According to PBE0-D3(BJ)//ωB97X-D3(BJ), the electron-impact appearance of GaCl2⁺ from gaseous GaCl2(hmds), with neutral hmds and 2 e⁻ as co-products (hmds: bis(trimethylsilyl)amido) (remark: not checked against measurements) has a 0 K thermochemical limit for the reaction of 12.00 eV.
At the PBE0-D3(BJ)//ωB97X-D3(BJ) level, the gas-phase dissociative electron attachment e⁻ + Co(tBu-dad)2 → Co(tBu-dad)⁻ + tBu-dad (tBu-dad: 1,4-di-tert-butyl-1,4-diazabutadiene) (remark: not checked against measurements; a ground state's spin is unsure) shows a 0 K thermochemical limit for the reaction of 2.55 eV.
According to PBE0-D3(BJ)//ωB97X-D3(BJ), the gas-phase dissociative electron attachment e⁻ + P(OH)(OiPr)2 → P(OiPr)2⁻ + OH (remark: not checked against measurements) has a 0 K thermochemical limit for the reaction of 3.79 eV.
At the r²SCAN-D4//ωB97X-D3(BJ) level, the electron-impact appearance of InCl2⁺ from gaseous InCl2(hmds), with neutral hmds and 2 e⁻ as co-products (hmds: bis(trimethylsilyl)amido) (remark: not checked against measurements) shows a 0 K thermochemical limit for the reaction of 11.30 eV.